Calculated properties

NH2 on clean Ti(0001), non-dissociative adsorption, θ = 0.84 nm⁻² / r²SCAN+rVV10 (remark: the slab's magnetism is unchecked; the slab's magnetism is probably much exaggerated; at best metastable, as a reacted form is lower in r2SCAN+rVV10) / ΔΦ_ads -0.31 eV / modulus of the adsorbate's Hirshfeld-projected spin magnetic moment 0.17 μB